## Ti₄NiSi₄ (Pnma)
r²SCAN results
net magnetization: 0.0 μB/atom

## KLuMnWO₆ (P2₁)
r2SCAN+U results
theoretical density: 7.33 g/cc
formation energy with respect to competing phases: 25 meV per atom

## La₃ZrO (Pm3̄m)
r2SCAN+rVV10 results
surface energy of the most stable facet and termination: 0.84 J m⁻²
WF of the most easily formed facet in its most stable termination: 2.61 eV

## Mg₃In₂O₆ (Pmc2₁)
r²SCAN results
E_f: -2.3 eV per atom

## Sr2LaAu3 (Cmmm), (010) surface
RPBE results
remark: on (010), N next to Sr, H to Au and Sr
activation barrier E_a for dissociating gaseous NH₃ on the surface, calculated with the RPBE functional: 0.56 eV
ΔE‡(NH₃* dissociation, RPBE): 1.02 eV
RPBE transition-state energy for NH₃ dissociation: 0.557 eV
RPBE dissociative adsorption energy of NH₃ (adjacent fragments): -0.78 eV

## Bi₁₄WO₂₄ (P1), Nb on the W site (NbW)
the study of a defect (r2SCAN, against HSE06's band edges) results
E_f(defect) at E_F = (E_V + E_C)/2 for the most favorable chemical potentials: 0.63 eV

## NiGeSb (P2₁/c)
r²SCAN results
E_f: -0.1 eV per atom

## Pm₂Ni (C2/m)
r²SCAN results
theoretical density: 7.42 g/cc
formation energy with respect to competing phases: 7 meV per atom
density of states at the Fermi level: 0.85 per eV per atom